Computed values

crystal; system; method; enthalpy of mixing from the two-dimensional end members SnPt2S2Se4 and SnPt2S2Te4 of the same structure type [meV atom⁻¹]
SnPt2S2Te3Se; sheet; MACE-MPA-0+D3(BJ) (machine-learned potential); -3.902